First-principles data

r²SCAN run on Mo4PdAu (P2/m) finished: bulk elastic modulus = 230 GPa
r2SCAN+U run on Sn5Ni5Na9O19 (P1, no. 1) finished: enthalpy of formation = -1.76 eV atom⁻¹
r²SCAN run on Mo5N8 (P2/m) finished: largest atom-resolved magnetic moment = 0.57 μ_B, volume magnetization μ_0M = 0.00 T, absolute DOS spin polarization at E_F = 0.00 %, energy of the lowest non-ferromagnetic order relative to the ferromagnetic state = -124 meV per magnetic atom
r2SCAN+rVV10 run on IrGd4Te3 (P21/m, no. 11) finished: average volume per atom = 28.4 Å³ per atom
HSE06 run on In3AgP2Te2 (P-4m2, no. 115) finished: hole Fermi surface complexity factor (HSE06) = 0.9, smallest eigenvalue of the HSE06 hole effective mass tensor = 0.25 m_e, m_h* in the heaviest direction (HSE06) = 0.83 m_e, smallest HSE06-calculated vertical energy distance from the hole band to the next band near the VB edge = 0.18 eV, assured HSE06 complexity factor for holes = 0.9, assured DOS mass m_d* for holes from HSE06 = 0.30 m_e
r²SCAN run on Al2HfP2Se2 (P-3m1, no. 164) finished: net magnetization = 0.00 Bohr magnetons per atom
r²SCAN run on Cd4Te3S (I-42m, no. 121) finished: net magnetization = 0.00 Bohr magnetons per atom
learned potential, on a structure that it relaxed and DFT didn't run on ScCu2Ga (P4/mmm), (110) surface, slab: large finished: E_ads(H) from an ML potential on its own relaxed geometry without DFT relaxation = -0.53 eV, E_ads(S) from an ML potential on its own relaxed geometry without DFT relaxation = -2.84 eV, adsorption energy of H relative to that of S from a machine-learned potential, on a structure relaxed with that potential rather than DFT = 2.31 eV
r²SCAN run on Zn29PdO30 (Cm) finished: average volume per atom = 11.8 Å³ per atom
r2SCAN+rVV10 run on Al3BaLiN4 (I41/a, no. 88) finished: net magnetization = 0.00 Bohr magnetons per atom
the study of adsorption in HSE06+D4 (starting from r2SCAN's structures) run on copper germanide (Cu3Ge) (I4/mmm, no. 139), (112) surface plane finished: ΔE_H* (HSE06+D4) = -0.30 eV, ΔE_S* (HSE06+D4) = -0.85 eV, E_ads(H) − E_ads(S) (HSE06+D4) = 0.55 eV
r2SCAN+U run on Ca12Cr11TaO48 (C222) finished: volumetric mass density = 3.35 g/cm3, E_compound − E_competing phases = 34 meV per atom
r2SCAN+rVV10 run on Ac2SbAs (P63/mmc, no. 194) finished: enthalpy of formation = -1.55 eV atom⁻¹
r2SCAN+rVV10, without spin-orbit coupling, averaged at 300 K, over all directions run on YAgCs2F6 (Fm-3m, no. 225) finished: mean hole effective mass m_h* = 4.27 m_e
r²SCAN run on hafnia (HfO2) (P42/nmc, no. 137), (102) surface plane finished: E_surf = 1.29 J/m²
r²SCAN run on SnAu4Co4Mn5 (Cmmm, no. 65) finished: volumetric mass density = 11.66 g/cm3, cohesive energy per atom = 3.90 eV atom⁻¹, electronic DOS g(E_F) = 0.31 per eV per atom